Computed values

r2SCAN+rVV10 predicts that the Pt(001)/P4mm-PbTiO<sub>3</sub>(001)/Pt(001) junction in short circuit (17 cation planes thick, ending in TiO2, fcc Pt strained to fit the film, abrupt single-domain model, with Sn in place of all the outermost cations at its top interface, polarized toward the top interface, planes counted from the interface that the polarization points away from) (remark: not checked against measurements) has an out-of-plane polar cation-anion offset in cation plane 13 of 0.40 Å, an out-of-plane polar cation-anion offset in cation plane 14 of 0.60 Å, an out-of-plane polar cation-anion offset in cation plane 15 of 0.40 Å, an out-of-plane polar cation-anion offset in cation plane 16 of 0.63 Å and an out-of-plane polar cation-anion offset in cation plane 17 of 0.79 Å.